First-principles data

According to r2SCAN+U, Li7Mn20O40 in Cm, No. 8 has a computed Eg (Li fully extracted) of 2.26 eV.